Calculated properties

amorphous In2O3 (a-In2O3), In atom (bonded to 5 O; to 4 O without the defect; 3.25 Å from the defect) at an O vacancy holding one H (charge -1; as H on metal; the missing O was bonded to 3 In; nearest metals In at 1.7 Å, In at 1.9 Å, In at 2.2 Å, In at 3.3 Å and In at 3.7 Å) | LAK on r2SCAN geometries (remark: such values missed their lab check, which had only other elements; a learned potential made the glass; the structure isn't a minimum in HSE06; it may ionize in a larger cell; metals trap two of the electrons, and in HSE06 such forms are almost never as stable as charge +1) | ¹¹⁵In C_Q -163 MHz
amorphous SiO2 with 1.4 free OH per nm², reaction Si(acac)4* + 4 H* (on O) → Si vacancy holding 4 H + Si(acac)4(g) at a top Si atom (originally bonded to 4 O), 1.45 nm² cell | ωB97M-V//r2SCAN+rVV10 (remark: not checked against measurements; a state may be metastable; another Si also takes a fifth neighbour, which the equation doesn't show; one patch of a glass that a learned potential made; the site is in a strained three-membered ring; the surface is metastable, as it has a lower form) | energy cost of releasing the etch product from the surface into the gas phase 2.74 eV